Computed values

With r²SCAN, we obtain for orthorhombic Ni6PdPt2Ru3 (Pmm2, no. 25) a density of states within about 0.4 eV of the Fermi energy of 1.573 states/eV per atom. Calculations on tetragonal Bi8AuZnRh2 (I4/mmm, no. 139) with r²SCAN yield a density of states within about 0.4 eV of the Fermi energy of 0.336 states/eV per atom. Calculations on orthorhombic ordered Sr0.5Ca0.5NbO3 (Pmn2_1, no. 31) (+2.25% [010] uniaxial strain) with HSE06 yield a density of states within about 0.4 eV of the Fermi energy of 0.232 states/eV per atom. Calculations on monoclinic Ti8C2N3 (C2/m, no. 12) (+1.5% (001) biaxial strain, out-of-plane dimension fixed) with r²SCAN yield a density of states within about 0.4 eV of the Fermi energy of 0.527 states/eV per atom, an energy relative to the unstrained structure of 7.455 meV per atom and a ⟨σ∥⟩ (tension positive) of 6.712 GPa. With LDA, we obtain for trigonal Pt4NbSe8Te2 (P3m1, no. 156) (under biaxial strain of +0.8% in the (0001) plane) a density of states within about 0.4 eV of the Fermi energy of 0.368 states/eV per atom. With LDA, we obtain for In2Al2SeS3 (C2/m) (C2/m order with 60% unlike pairs) a density of states within about 0.4 eV of the Fermi energy of 0.087 states/eV per atom. Calculations on tetragonal Pd2ZrSi3 (I4/mmm, no. 139) (at the lattice parameters of ZrNi2Si3) with optPBE-vdW yield a density of states within about 0.4 eV of the Fermi energy of 0.316 states/eV per atom. Calculations on rhombohedral Ge3Bi2Te6 (R3m, no. 160) (at 2 gigapascals) with r²SCAN+rVV10 yield a density of states within about 0.4 eV of the Fermi energy of 0.260 states/eV per atom.